Calculated properties

Compound; Symmetry; System; Method; Remark; Result
(CH3)2NNH2(a) → CH3N(CH2)NH2(a) + H(a) on Ru(0001) precovered with 0.6 p-cymene/nm²; -; 1.59 nm² cell, cymene: p-cymene; harmonic transition-state theory on r²SCAN+rVV10//rev-vdW-DF2; "the same calculation in rev-vdW-DF2 missed its lab check on clean surfaces' barriers; any barrier to entering the layer is left out; may be too fast, as any rise to the separated fragments isn't counted"; log₁₀ of the reaction probability per gas-surface collision at 300 °C, without blocking by the layer 0.0
AlN; -; C–Ti complex (C(N)–Ti(Al)), charge -1, spin 1/2, about Cs symmetry, nucleus: Ti with 1 C at 1.93 Å and 3 N at 2.02 to 2.10 Å, part of the defect and with the most spin; PBEsol on HSE06 geometries; "transition-metal guests' couplings missed their lab check; the orbital term is left out, and may be large"; ⁴⁷Ti anisotropic hyperfine coupling b (A∥ = a + 2b) 12.7 MHz
amorphous GaZnO_x (Ga/Zn = 1/5); -; "Zn atom (bonded to 4 O; 2.81 Å from the defect) at interstitial H (charge +1; as a hydroxyl; nearest metals Zn at 2.4 Å, Zn at 2.5 Å, Zn at 2.6 Å, Zn at 2.8 Å and Zn at 2.8 Å)"; HSE06 on r²SCAN geometries; "such values missed their lab check; a learned potential made the glass"; QCC C_Q for Zn-67 11.7 MHz
CH3NCH2 adspecies on the Al termination of NiAl(100); -; -; RPBE//rev-vdW-DF2; the same calculation in rev-vdW-DF2 missed its lab check on binding energies; "ΔG_ads (harmonic approximation, 200 °C, 10 Pa) -0.47 eV; ΔG_ads (harmonic approximation, 300 °C, 10 Pa) -0.19 eV; ΔG_ads (harmonic approximation, 400 °C, 10 Pa) 0.09 eV"
amorphous indium gallium zinc oxide with an atomic ratio of In:Ga:Zn = 2:1:2; -; "O atom (bonded to 2 In and 1 Ga; 1.61 Å from the defect) at interstitial H (charge +1; as a hydroxyl; nearest metals In at 2.6 Å, Zn at 2.7 Å, In at 2.7 Å, Ga at 2.7 Å and In at 3.0 Å)"; LAK on r²SCAN geometries; "such values missed their lab check; a learned potential made the glass"; ¹⁷O quadrupolar coupling constant C_Q 3.46 MHz
Re single atom on defective free-standing 1H-WS2 monolayer with a seven-atom vacancy (1 W + its 6 S neighbours); -; -; r²SCAN+rVV10; "this method missed its lab check; the empty opening is metastable"; "adsorption energy at the most stable site, relative to the isolated atom (positive = bound) 8.54 eV; E_f at the lowest-energy site (μ_Re = bulk Re) -0.58 eV; relative energy of the deepest site (zero: adatom on pristine sheet) -7.39 eV"
step TiBr2* + H* → TiBr* + HBr* on the C54 TiSi2(131) surface terminated by Si/Ti (setting a < b < c); -; -; RPBE//rev-vdW-DF2; no saddle, and the path may rise further; forward barrier on the proposed reaction coordinate, measured from the reactants adsorbed apart from each other 2.52 eV
hydroxyl-covered hexagonal La2O3(0001) bearing 10.0 OH groups per square nanometer; -; "surface O atom (bonded to 2 La, and to Hf of the adsorbate; accepting an H bond from O; 0.1 Å above the adsorbate-free surface's top heavy atom) beside the adsorbed product of the step O-H* + O-Hf(C5H5)(NMe2)2* → (O)2Hf(C5H5)(NMe2)* + HNMe2 (earlier: HfCp(NMe2)3 binds at O-H and loses NMe2 as HNMe2), coverage 0.83 per nm²"; r²SCAN on r²SCAN+rVV10 geometries; "one of several forms of this termination; the surface is metastable, as it has a lower form; the product may have lower forms; a little less sure, as it converged slowly"; Bader charge of O with the core hole (hole charge included) -0.78 e
monoclinic InGaZnO4; P2/m, monoclinic; W–Zn complex (W(In)–Zn(Ga)), Ga and Zn ordered in rows, charge +1, spin 1/2, on the In site with 6 O at a mean 2.19 Å, about C1 symmetry, nucleus: Zn with 5 O at 1.96 to 2.25 Å, part of the defect, 3.68 Å from the atom with the most spin; PBEsol on HSE06 geometries; -; "⁶⁷Zn quadrupolar coupling constant CQ 19.0 MHz; ∫(ρ↑ − ρ↓) dV over the atom's Voronoi cell 0.000 electrons"
β-ZrF4 (-111) surface; -; ligand transfer F* + Ga(NMe2)3 → NMe2* + GaF(NMe2)2, which hands NMe2 to a top Zr atom (originally bonded to 6 F), 1.80 nm² cell; rev-vdW-DF2//r²SCAN+rVV10; not checked against measurements; "energy of the most strongly bound state found relative to the separated reactants -1.62 eV; E(separated products) − E(most strongly bound state found) 1.72 eV"
amorphous In-Ga-Zn oxide (In:Ga:Zn = 2:1:3); -; "O atom (of a hydroxyl; neighbours Ga at 1.98 Å (which has 4 O), Zn at 2.25 Å (5 O), In at 2.29 Å (6 O); H at 0.975 Å; 0.97 Å from the defect) at interstitial H (charge +1; as a hydroxyl; nearest metals Ga at 2.4 Å, Zn at 2.6 Å, Zn at 2.7 Å, In at 2.7 Å and Ga at 3.0 Å)"; LAK on r²SCAN geometries; "such values missed their lab check; a learned potential made the glass"; "¹⁷O quadrupolar coupling constant C_Q -6.55 MHz; electric field gradient asymmetry parameter 0.68"
clean (010)-oriented NiSi surface (Pnma convention, b shorter than a and c); -; "C atom (bonded to O and Cr; one of 5 alike) of intact adsorbed Cr(CO)6, coverage 0.89 per nm²"; r²SCAN+rVV10; "the thin slab distorts; the surface is metastable, as it has a lower form; at best metastable, as a reacted form is lower"; "internuclear distance of the carbon-oxygen bond 1.14 Å; internuclear distance of the carbon-chromium bond 1.87 Å; vertical position with respect to the top non-H surface atom prior to adsorption 4.8 Å"
Si; -; Au–Se complex (Au(Si)–Se(Si)), in its lowest form at each charge; HSE06; -; "lowest of the three principal elastic dipole components, charge -1, Fermi level pinned to the VBM (positive = lattice dilation) 4.0 eV; elastic dipole tensor, middle principal component, q = -1, EF at VBM, positive if the defect expands the lattice 5.2 eV; highest elastic dipole principal value for the defect with charge -1, Fermi level at the top of the valence band (expansion positive) 5.2 eV"
gaseous Hf(OEt); -; name: ethoxohafnium; binary-encounter-Bethe (BEB) theory on G0W0 levels//ωB97X-D3(BJ); not checked against measurements; "total EI cross section (8 eV) 1.27 Å²; total EI cross section (10 eV) 2.75 Å²; total EI cross section (12 eV) 4.03 Å²; total EI cross section (15 eV) 5.86 Å²; total EI cross section (20 eV) 8.70 Å²; total EI cross section (30 eV) 12.1 Å²"
bare m-ZrO2(-111) surface; -; "Cl atom (bonded to Mo; Cl-Mo 2.29 Å) of intact adsorbed MoOCl4, coverage 0.75 per nm²"; r²SCAN on r²SCAN+rVV10 geometries; "partly dissociated, with a bond stretched by over 18%; less sure, as electrons probably drifted into a level that the hole pulls down"; "Bader charge of Cl with the core hole (hole charge included) 0.12 e; adsorbate's uptake of Bader electrons in response to core ionisation (overstates the charge transfer) 0.31"
gas-phase conversion of GeClI3 to GeI4 via protonolysis by HI with release of HCl; -; -; CCSD(T)//ωB97X-D3(BJ); -; enthalpy change of the reaction at 298 K -14.3 kJ mol⁻¹
surface-hydroxylated α-Al2O3(0001) with bridge-bonded OH at an areal density of 15.3 nm⁻²; -; band of the symmetric Ru-C stretch of CH bonded to two C and Ru (one mode per cell) at the reacting site after the step O-H* + Ru(EtCp)2 → O-Ru(EtCp)* + EtCpH, 1.4 nm² cell; GGA-PBEsol; the product may have lower forms; mean bond length ⟨r⟩ of the stretching bonds 2.095 Å
cleavage of the B–O bond in the borosilicate glass model cluster BF2–OSi(OH)3 by aqueous F⁻; -; 3 further explicit waters, etchant at 1 mol/L, associative path; ωB97M-V/SMD//B3LYP-D4; this method missed its lab check; ΔEel(separated reactants → intermediate adduct) -128.7 kJ mol⁻¹
one Ne atom on free-standing monolayer 1H-MoS2 with two neighbouring S vacancies in the upper face; -; in its physisorption well on the upper side; r²SCAN+rVV10; -; total m_spin 0.00 μB
GaAs(110)-supported Pd_2 cluster (bare support); -; unreacted with the surface; r²SCAN+rVV10; "this method missed its lab check; an atom lies within the surface"; E_upright/heaped − E_flat 0.69 eV
hydroxylated m-HfO2(-111) surface (OH coverage: 2.3 nm⁻² terminal, 2.3 nm⁻² bridging); -; "band of the C-C stretch of CH3 bonded to C (mixed with the C-C stretch of CH2 bonded to C and Si; one mode per cell) at the reacting site after the step O-H* + Si(nPr)Cl3 → O-Si(nPr)Cl2* + HCl, 1.3 nm² cell"; GGA-PBEsol; "not checked against measurements; the product may have lower forms; rough, from few k-points"; IR band intensity per simulation cell (sum over both field directions parallel to the surface) 11 km/mol
O interstitial near the amorphous Al2O3/amorphous In3GaZn2O8 interface; -; 2.9 Å into the amorphous Al2O3 from interface 2, bonded to 2 Al + 1 In at charge +2, bonded to 2 Al + 1 Zn at charge -2; TASK; "one site in one model; includes a wider rearrangement of the stack; the defect moves or rebonds away from this site; its depth differs with its charge; the same calculation in HSE06 missed its lab check"; effective U for charge state +1 0.36 eV
surface SiH3N(CH3)2 splitting into N(CH3)2 and SiH3, all adsorbed, on Co/Si-terminated CoSi(100) precovered with 2.6 acac per nm²; -; 1.56 nm² cell, acac: acetylacetonate; harmonic transition-state theory on RPBE//rev-vdW-DF2; "only an estimate, as no saddle converged; may be too fast, as any rise to the separated fragments isn't counted"; log₁₀ of the reaction probability per gas-surface collision at 300 °C, without blocking by the layer -22.2
tetragonal HfSiO4; I4_1/amd, tetragonal; B–N complex (B(Si)–N(O)), charge -1, spin 1/2, about Cs symmetry, nucleus: Si with 4 O at 1.62 to 1.63 Å, 4.12 Å from the atom with the most spin; DD-PBE0 on HSE06 geometries; -; ∫(ρ↑ − ρ↓) dV over the atom's Voronoi cell 0.000 electrons
In on Al's site near the interface of Al2O3 on As-terminated In0.5Ga0.5As(001); -; 1.3 Å into the amorphous Al2O3 from interface 1, the upper As-terminated (001) face of In0.5Ga0.5As against Al2O3, at a site bonded to 4 O; HSE06; one site in one model; "total spin moment in charge state 0 0.00 μB; d(In–O), shortest bond of the In atom, q = 0 2.081 Å; partial charge of the indium atom from intrinsic atomic orbitals, charge state 0 1.07 e"
TaC(100)-supported Sn_6 cluster (bare support); -; lowest form found, unreacted with the surface; GGA-PBEsol; "the same calculation in r2SCAN+rVV10 missed its lab check; a larger cell may hold a lower, longer shape"; "cluster binding energy per atom vs. separated adatoms on the surface (positive = bound) 0.06 eV; adatom detachment energy (one atom, final state an isolated adatom) 0.03 eV; E_4 + E_2 − EN (adsorbed clusters, N the total number of atoms) -0.08 eV; E_3 + E_3 − EN (adsorbed clusters, N the total number of atoms) -0.09 eV"
gaseous InH2I; -; name: dihydridoiodoindium; binary-encounter-Bethe (BEB) theory on Hartree-Fock orbitals with an ωB97M-V threshold; this method missed its lab check; peak value of the total electron ionisation cross-section Q_ion 10.2 Å²
transition state in the aqueous oxidation of the Si-B bond of SiH2(OH)-BH3⁻ (a cluster model of boron-doped silicon) by ClO⁻; -; "3 further explicit waters, etchant at 1 mol/L, one-step oxidation; at this point: Si-O forms, B-O forms, Si-B breaks and O-Cl breaks"; ωB97M-V/SMD//B3LYP-D4; continuum solvation is poor at so high a charge; "WBI of the Si–B bond to the leaving group 0.88; net atomic charge of the silicon centre from intrinsic atomic orbitals 0.95 e; intrinsic atomic orbital (IAO) charge of the departing boron -0.77 e; WBI(Si–O, forming) 0.42"
cubic BN; -; O–vacancy complex (O(N)–V(B)), charge +1, spin 3/2, about C3v symmetry, nucleus: B with 4 N at 1.53 to 1.57 Å, 1.53 Å from the atom with the most spin, mean of 3 alike; HSE06; "a state with opposed spins is lower; not HSE06's ground state"; "CQ(¹¹B) 0.33 MHz; asymmetry parameter η 0.07; ∫(ρ↑ − ρ↓) dV over the atom's Voronoi cell -0.005 electrons; Ns↑ − Ns↓ in the atom's PAW sphere -0.005 electrons; Np↑ − Np↓ in the atom's PAW sphere -0.012 electrons"
SiCl3I/Ti5Si3(0001) with mixed Si/Ti termination; -; -; r²SCAN+rVV10//rev-vdW-DF2; "the same calculation in rev-vdW-DF2 missed its lab check; run without spin, with rev-vdW-DF2's change with spin added; the program warned about an electronic state"; "adsorbate binding energy (negative = attractive) -2.59 eV; formation energy relative to HCl(g), SiH4(g), HI(g) and H2(g) -5.73 eV"
polar Pca2₁ Hf0.5Zr0.5O2 with cation-site fractions of 6.25% Y and 3.12% W; -; stress-free, one quasi-random Zr15Hf14Y2WO64 cell; r²SCAN+rVV10; -; "mean Bader charge on Y atoms 2.25 e; mean Bader charge on Hf atoms 2.73 e; mean Bader charge on Zr atoms 2.69 e; mean Bader charge on W atoms 3.14 e; mean Bader charge on O atoms -1.35 e"
nitrogen dangling bond with two Si back-bond neighbors near the interface between nitrided SiO2 and Si(110); -; 0.3 Å into the amorphous SiO2 from interface 2, total charge 0, reaction: N-H + H′2 → N-H′ + HH′; r²SCAN + transition-state theory with a kT/h prefactor; "one path at one site in one model; the same calculation in HSE06 missed its lab check"; "base-10 logarithm of the zero-point-corrected forward rate in s⁻¹ at 125 °C -27.2; base-10 logarithm of the zero-point-corrected forward rate in s⁻¹ at 400 °C -10.6; log10 of the backward rate constant in s⁻¹, including ZPE correction, at 125 °C -27.2; log10 of the backward rate constant in s⁻¹, including ZPE correction, at 400 °C -10.6"